First-principles data

Crystal; Case; Theory; Remark; Result
Cl-modified H-Si(111) (originally one H on each top Si, 2.6 Cl/nm² in place of H); recoil ejection of Cl from the surface, outermost Cl atom with 1 Cl-Si bond to the surface, 4.929 eV recoil along the outward surface normal, 1.15 nm² cell, 0 K, single trajectory; r2SCAN molecular dynamics; -; "restoring force on Cl at 10.27 fs 2.65 eV/Å; restoring force on Cl at 22.81 fs 2.28 eV/Å; restoring force on Cl at 38.21 fs 1.73 eV/Å; restoring force on Cl at 55.81 fs 0.96 eV/Å; restoring force on Cl at 80.01 fs 0.35 eV/Å"
β-Si3N4(0001) with 6.0 Cl and 6.0 NH per nm²; recoil ejection of Cl from the surface, kick along the outward normal to the Cl atom, which has 1 Cl-Si bond to the surface and is outermost, 1.50 nm² cell at 0 K, one trajectory after a recoil of 5.867 eV; r2SCAN molecular dynamics; the fragment may still share charge with the slab where its flight was stopped; "restoring force on Cl at 10.3 fs 2.67 eV/Å; restoring force on Cl at 20.8 fs 2.40 eV/Å; restoring force on Cl at 32.8 fs 1.83 eV/Å; restoring force on Cl at 46.3 fs 1.24 eV/Å; restoring force on Cl at 64.3 fs 0.52 eV/Å"